Simulation summary

Calculations on AgInSn (space group Amm2) with DFT (r2SCAN) yield a Fermi velocity averaged over the Fermi surface of 11.79 10⁵ m/s.
With DFT (r2SCAN), we obtain for S on the P site in AgP4TiZn3 (space group P-43m) (on 1 of 16 sublattice sites) a cell parameter a of 5.626 Å, an average bond length at the dopant site (5 nearest neighbors) of 2.525 Å and a per-atom volume change ΔV/V0 of 0.053 %.
With r2SCAN+rVV10, we obtain for an ultrathin sheet of HfSSe (space group P3m1) (3-layer stack) an ionization potential of 6.03 eV.
With DFT (PBEsol), we obtain for Al3CoIrPt (space group P4mm) a cell parameter a of 2.867 Å, a c of 9.518 Å, a density of 11.19 g/cm³, a mean nearest-neighbour distance of 2.539 Å and a minimum distance between any two atoms of 2.462 Å.
Calculations on the (010) surface of Al2AsGa3Sb4 (space group Cm) (6.4 Å slab) with DFT (PBEsol) yield an E_vac − EF of 4.88 eV.
With PBE+D3(BJ), we obtain for P on the S site in Ga4STe3 (space group P3m1) (on 1 of 4 sublattice sites) a cell parameter a of 3.973 Å, a c of 16.15 Å, an average bond length at the dopant site (3 nearest neighbors) of 2.415 Å and a per-atom volume change ΔV/V0 of -1.443 %.
With DFT-LDA, we obtain for a sheet of MoTe2 (space group P21/m) (2 layers) a N(E) within ~0.2 eV of EF of 0.308 states/eV per atom.
With DFT (PBE), we obtain for a neutral Ca vacancy in Al2CCaGe (space group P3m1) (30-atom simulation cell) a N(E) within ~0.4 eV of EF of 0.175 states/eV per atom.
With revTPSS, we obtain for a neutral S vacancy in a sheet of tungsten disulphide (WS2) (supercell size: 36 atoms, chemical potential limit: S-rich) (remark: doubtful: it includes the strain energy of another functional's geometry) an E_form of 3.18 eV.
With PBE+D4, we obtain for the (001) surface of rocksalt aluminum nitride (22.2 Å slab) (remark: doubtful: it includes the strain energy of another functional's geometry) a surface energy γ of 2.00 J/m^2.
Calculations on the (110) surface of GeSiTi (space group Fdd2) (10.6 Å slab) with DFT (PBEsol) yield a N(E) within ~0.2 eV of EF of 0.503 states/eV per atom.
With DFT (PBEsol), we obtain for the (100) surface of nickel monosilicide (NiSi) (space group Pmmn) (8.9 Å slab) a surface energy γ of 1.80 J/m^2.
With HSE06@PBE, we obtain for the (010) surface of AlB3N3P (space group Cm) (4.2 Å slab) a calculated min. direct gap of 1.537 eV.
Calculations on a neutral Sn vacancy (2-fold site) in C2GeSn3 (space group I-4m2) (30-atom simulation cell) with DFT-LDA yield an average nearest-neighbor outward relaxation at the defect site of -0.517 Å and a max. displacement of host atoms of 0.993 Å.
Calculations on NbSnS3Se (space group P3m1) with r2SCAN+rVV10 (remark: doubtful: it includes the strain energy of another functional's geometry) yield a formation energy of -0.80 eV per atom.
Calculations on PtSe4Ta (space group C2/c) with optB88-vdW (remark: doubtful: it includes the strain energy of another functional's geometry) yield a formation energy of -0.51 eV per atom.
Calculations on N3Ti2Zr (space group P-3m1) with DFT (PBEsol) yield a N(E) within ~0.4 eV of EF of 0.387 states/eV per atom.
With DFT (r2SCAN), we obtain for P on the S site in strontium disulfide (SrS2) (space group I4/mcm) (on 1 of 16 sublattice sites) a calculated E_LUMO − E_HOMO of 0.095 eV.
With DFT-LDA, we obtain for Co4Fe2MnNi5 (space group Pmmm) (remark: doubtful: it includes the strain energy of another functional's geometry) a formation energy of 0.01 eV per atom.
With DFT (PBE), we obtain for the (110) surface of rocksalt niobium monocarbide (space group Fm-3m) (11.0 Å slab) a N(E) within ~0.2 eV of EF of 0.385 states/eV per atom.
With DFT (PBE), we obtain for the (100) surface of PdSSe (space group Pca2_1) (11.6 Å slab) (remark: doubtful) a N(E) within ~0.2 eV of EF of 0.223 states/eV per atom.
Calculations on AlGaP2 (space group P-4m2) with DFT (r2SCAN) yield a bulk modulus of 89 GPa.
Calculations on Sn on the Si site (4-fold site) in C4GeSi5 (space group I-4) (on 1 of 20 sublattice sites) with DFT (PBE) yield a cell parameter a of 7.325 Å, a c of 4.665 Å, an average bond length at the dopant site (4 nearest neighbors) of 2.182 Å and a per-atom volume change ΔV/V0 of 2.340 %.
With DFT (PBEsol), we obtain for AsPRu2 (space group Pmn2_1) a wavenumber of the lowest-lying optical phonon at the Brillouin zone centre (negative if imaginary) of 89.59 cm⁻¹.